First-principles data

| Formula | Functional | Remark | Result |
|---|---|---|---|
| SrSnO3/Pb0.5Ba0.5ZrO3, pseudomorphic on SrSnO3(001) | a dielectric-dependent hybrid + spin-orbit coupling | - | hole barrier from the first layer into the second -1.16 eV; computed first layer's gap 4.28 eV; computed second layer's gap 4.03 eV |
| GaAs0.6875P0.25Sb0.0625/MgSe0.1875S0.8125, pseudomorphic on Ge(110) | HSE06 + spin-orbit coupling | - | hole barrier from the first layer into the second 2.36 eV; computed first layer's gap 1.36 eV; computed second layer's gap 4.12 eV |
| Ge/Al0.25Ga0.75As0.9375P0.0625, pseudomorphic on Ge(110) | HSE06 + spin-orbit coupling | - | hole barrier from the first layer into the second 0.777 eV; computed first layer's gap 0.716 eV; computed second layer's gap 1.67 eV |
| β-Ga2O3/β-Al0.75In0.5Ga0.75O3, pseudomorphic on β-In0.25Ga1.75O3(010) | a dielectric-dependent hybrid + spin-orbit coupling | this method failed a lab check: barrier for holes | hole barrier from the first layer into the second 0.0178 eV |